Calculated properties

Formula & Symmetry & Method & Remark & Result \\
\hline
NdRuSi2 & P21/m & r2SCAN & - & average interband ε₂ between 800 and 2500 nm 22 \\
kröhnkite-type Na₂Fe(SO₄)₂·2H₂O & - & r²SCAN+U & - & first-order pressure coefficient of the electronic gap -3.3 meV/GPa; calculated derivative of the band gap with respect to ln V 0.15 eV; calculated volume deformation potential of the minimum direct band gap 0.17 eV; volume dependence of the magnetic moment, ∂ln m/∂ln V 0.00; bulk modulus B 45.6 GPa \\
SmZnGa & P63/mmc & r2SCAN & metallic, and in good metals electrons carry most of the heat & Pugh's ductility index (B/G) 1.30; speed of longitudinal sound waves 4.56 km s⁻¹; transverse sound velocity 2.81 km s⁻¹; average sound velocity 3.10 km s⁻¹; T_Debye 334 K; minimum phonon thermal conductivity 0.74 W m⁻¹ K⁻¹ \\
Y₂NiIr₄P₃ & P4̄m2 & r2SCAN & - & total DOS at the Fermi energy calculated with SOC 0.30 per eV per atom; binding energy per atom relative to free atoms (SOC included) 5.84 eV atom⁻¹ \\
Ir₄Zn₃Si & I4/mmm & r2SCAN & - & bulk modulus 250 GPa \\
Na₂SiS₃ & P2₁/c & r2SCAN & - & atomic volume 22.6 Å³/atom \\
LaScZn₂Al₂ & P3̄m1 & r2SCAN & - & Zn 3d orbital occupancy per atom 9.9; occupied Zn 3d band center relative to the Fermi level -7.41 eV; Al 3p orbital occupancy per atom 2.9; occupied Al 3p band center relative to the Fermi level -2.18 eV \\
La2Rh2In & P4/mbm & r2SCAN & - & La 5d projected DOS at the Fermi level (states/eV per La atom) 0.50; La 4f projected DOS at the Fermi level (states/eV per La atom) 0.071; Rh 4d projected DOS at the Fermi level (states/eV per Rh atom) 0.38; In 5s projected DOS at the Fermi level (states/eV per In atom) 0.048; In 5p projected DOS at the Fermi level (states/eV per In atom) 0.45 \\
SrRu₄Bi₁₂ & Im3̄ & r²SCAN+rVV10 & - & enthalpy of formation -0.07 eV atom⁻¹ \\
CaRu₄P₁₂ & Im3̄ & r2SCAN & - & mean Bader atomic volume of calcium 12.9 Å^3; mean Bader atomic volume of ruthenium 15.4 Å^3; mean Bader atomic volume of phosphorus 15.6 Å^3 \\
Ba2Sr3As3 & P63/mcm & r²SCAN+rVV10 & - & atomic volume 34.0 Å³/atom \\
CoAuS₂ & P6₃/mmc & r2SCAN & - & ΔE(VB1–VB2) 0.00 eV \\